First-principles data

| Formula | Space group | Case | Functional | Result |
|---|---|---|---|---|
| wurtzite ZnS | P63mc | - | PET-MAD-S 1.6 (machine-learned potential) | total energy per atom referenced to the zinc-blende (B3) structure 3.25 meV atom⁻¹ |
| ordered SnS0.5Se0.5 | No. 166 | lattice fixed to that of Pb2SSe | LDA | computed band-gap energy 0.00 eV |